r2SCAN predicts that a neutral vacant calcium site (Vac_Ca) in Ca₂MgPt₇P₃ [I4̄m2, tetragonal] (simulation box of 26 atoms) has a mean outward shift of the defect site's first shell of neighbours of -0.014 Å and a largest shift of a host atom of 0.169 Å. r2SCAN gives neutral palladium on the copper site (Pd_Cu) (site 5 of 7) in Pd₃Cu₁₃ [Amm2, orthorhombic] (simulation box of 32 atoms) a mean outward shift of the defect site's first shell of neighbours of 0.034 Å and a largest shift of a host atom of 0.085 Å. r2SCAN gives a neutral Se vacancy (next to 1 Hg and 3 Zn) in HgZn4Se2Te3 [Cm] (30-atom cell) (remark: doubtful: a reported test of magnetic order or of stability may not show what is said of it) a mean outward shift of the defect site's first shell of neighbours of 0.004 Å and a largest shift of a host atom of 1.927 Å. r2SCAN predicts that a neutral vacant zinc site (Vac_Zn) (site 3 of 4) in Mg₃IrZn₈ [Cm, monoclinic] (simulation box of 36 atoms) (remark: doubtful: the result may have an error that comes from the set-up or the analysis) has a mean outward shift of the defect site's first shell of neighbours of -0.186 Å and a largest shift of a host atom of 2.163 Å. r2SCAN predicts that a neutral vacant oxygen site (Vac_O) in Sc₃AuO [I4/mcm, tetragonal] (simulation box of 30 atoms) has a mean outward shift of the defect site's first shell of neighbours of 0.027 Å and a largest shift of a host atom of 0.062 Å. HSE06 predicts that a neutral vacant oxygen site (Vac_O) (1-fold site) in Na₂TiGeO₅ [P4/nmm, tetragonal] (simulation box of 36 atoms) has a mean outward shift of the defect site's first shell of neighbours of 0.215 Å and a largest shift of a host atom of 0.215 Å. r2SCAN predicts that neutral aluminum on the gallium site (Al_Ga) in Zr₂Pd₂Cu₂GaAl [P4̄m2, tetragonal] (simulation box of 32 atoms) has a mean outward shift of the defect site's first shell of neighbours of -0.038 Å and a largest shift of a host atom of 0.040 Å. r2SCAN gives a neutral vacant gold site (Vac_Au) in PtPd₃Au₂ [P4/mmm, tetragonal] (simulation box of 24 atoms) a mean outward shift of the defect site's first shell of neighbours of -0.032 Å and a largest shift of a host atom of 0.055 Å. r2SCAN gives a neutral vacant mercury site (Vac_Hg) (next to 4 S) in Hg₂Zn₄S₃Se₃ [P1, triclinic] (simulation box of 24 atoms) a mean outward shift of the defect site's first shell of neighbours of -0.073 Å and a largest shift of a host atom of 0.171 Å. PBEsol predicts that a neutral vacant sulfur site (Vac_S) (site 4 of 5) in ordered Hg₀.₆Zn₀.₄S [Cm, monoclinic] (simulation box of 30 atoms) has a mean outward shift of the defect site's first shell of neighbours of -0.426 Å and a largest shift of a host atom of 0.802 Å. r2SCAN gives neutral zinc on the bismuth site (Zn_Bi) in CuZnBi [F4̄3m, cubic] (simulation box of 24 atoms) a mean outward shift of the defect site's first shell of neighbours of -0.127 Å and a largest shift of a host atom of 0.202 Å. r2SCAN gives a neutral Ir vacancy in MgTaIr2 [P4/mmm] (32-atom cell) a mean outward shift of the defect site's first shell of neighbours of -0.032 Å and a largest shift of a host atom of 0.115 Å. r2SCAN gives neutral gallium on the silver site (Ga_Ag) in Au₅AgGa [P4/mmm, tetragonal] (simulation box of 28 atoms) a mean outward shift of the defect site's first shell of neighbours of -0.019 Å and a largest shift of a host atom of 0.024 Å. r2SCAN predicts that neutral silver on the bismuth site (Ag_Bi) in La₂AgBi [P4/mmm, tetragonal] (simulation box of 32 atoms) has a mean outward shift of the defect site's first shell of neighbours of -0.063 Å and a largest shift of a host atom of 0.190 Å. r2SCAN gives a neutral Ni vacancy in Zr3PtNi2Zn3 [P31m] (27-atom cell) a mean outward shift of the defect site's first shell of neighbours of 0.019 Å and a largest shift of a host atom of 0.091 Å. r2SCAN predicts that neutral gold on the palladium site (Au_Pd) in ZrRhPdAu [Pmmm, orthorhombic] (simulation box of 32 atoms) has a mean outward shift of the defect site's first shell of neighbours of 0.023 Å and a largest shift of a host atom of 0.051 Å. r2SCAN predicts that a neutral vacant titanium site (Vac_Ti) (next to 8 Al and 4 Ti) in Ti₃Nb₃Al₁₀ [Cmmm, orthorhombic] (simulation box of 32 atoms) has a mean outward shift of the defect site's first shell of neighbours of -0.028 Å and a largest shift of a host atom of 0.046 Å. r2SCAN predicts that a neutral vacant palladium site (Vac_Pd) in CaPd₂Sn [P6₃/mmc, hexagonal] (simulation box of 32 atoms) has a mean outward shift of the defect site's first shell of neighbours of -0.001 Å and a largest shift of a host atom of 0.210 Å. r2SCAN gives a neutral vacant yttrium site (Vac_Y) (next to 5 Se and 1 Zn) in Y₄ZnSe₃ [I4/mmm, tetragonal] (simulation box of 32 atoms) a mean outward shift of the defect site's first shell of neighbours of 0.001 Å and a largest shift of a host atom of 0.097 Å. r2SCAN predicts that a neutral vacant barium site (Vac_Ba) in BaZn₂Si₂ [I4/mmm, tetragonal] (simulation box of 25 atoms) has a mean outward shift of the defect site's first shell of neighbours of -0.070 Å and a largest shift of a host atom of 0.150 Å. r2SCAN predicts that a neutral vacant germanium site (Vac_Ge) (next to 4 Si) in SnGe₅Si₈ [Cm, monoclinic] (simulation box of 42 atoms) has a mean outward shift of the defect site's first shell of neighbours of -0.477 Å and a largest shift of a host atom of 1.190 Å. r2SCAN predicts that a neutral vacant tin site (Vac_Sn) (site 2 of 3) in ordered Sn₀.₃₇₅Ge₀.₆₂₅ [Pmm2, orthorhombic] (simulation box of 32 atoms) has a mean outward shift of the defect site's first shell of neighbours of -0.373 Å and a largest shift of a host atom of 0.587 Å. r2SCAN predicts that a neutral vacant cadmium site (Vac_Cd) (site 3 of 3) in Cd₃Zn₄Te₇ [R3m, rhombohedral] (simulation box of 42 atoms) has a mean outward shift of the defect site's first shell of neighbours of -0.277 Å and a largest shift of a host atom of 0.312 Å. r2SCAN predicts that a neutral vacant strontium site (Vac_Sr) in Sr₂Pt₆BP [R3̄m, rhombohedral] (simulation box of 30 atoms) has a mean outward shift of the defect site's first shell of neighbours of -0.031 Å and a largest shift of a host atom of 0.172 Å. r2SCAN predicts that a neutral vacant platinum site (Vac_Pt) in NbPtPd₄ [Cmmm, orthorhombic] (simulation box of 36 atoms) has a mean outward shift of the defect site's first shell of neighbours of -0.058 Å and a largest shift of a host atom of 0.107 Å. r2SCAN predicts that a neutral vacant boron site (Vac_B) in Y₃Ir₇B₂ [C2/m, monoclinic] (simulation box of 36 atoms) has a mean outward shift of the defect site's first shell of neighbours of 0.014 Å and a largest shift of a host atom of 0.156 Å. r2SCAN predicts that a neutral vacant phosphorus site (Vac_P) (site 4 of 4) in In₇GaP₆Sb₂ [Cm, monoclinic] (simulation box of 32 atoms) has a mean outward shift of the defect site's first shell of neighbours of -0.124 Å and a largest shift of a host atom of 0.442 Å. r2SCAN predicts that a neutral vacant arsenic site (Vac_As) (next to 1 Al and 3 Ga) in Ga₂AlNAs₂ [Cm, monoclinic] (simulation box of 36 atoms) has a mean outward shift of the defect site's first shell of neighbours of -0.148 Å and a largest shift of a host atom of 0.412 Å. r2SCAN gives a neutral vacant selenium site (Vac_Se) (site 3 of 4) in MgPbSn₄Se₆ [P2/m, monoclinic] (simulation box of 24 atoms) a mean outward shift of the defect site's first shell of neighbours of -0.151 Å and a largest shift of a host atom of 0.305 Å. r2SCAN gives neutral aluminum on the titanium site (Al_Ti) (6-fold site) in Hf₂Ti₃Al₂C₃ [R3̄m, rhombohedral] (simulation box of 40 atoms) a mean outward shift of the defect site's first shell of neighbours of 0.006 Å and a largest shift of a host atom of 0.019 Å. r2SCAN gives a neutral vacant phosphorus site (Vac_P) (site 4 of 6) in In₈P₆AsSb [Pm, monoclinic] (simulation box of 32 atoms) a mean outward shift of the defect site's first shell of neighbours of -0.103 Å and a largest shift of a host atom of 0.333 Å. r2SCAN gives a neutral Mg-on-Zn antisite (site 1 of 2) in MgZn3Si2O8 [C2] (28-atom cell) a mean outward shift of the defect site's first shell of neighbours of -0.006 Å and a largest shift of a host atom of 0.019 Å.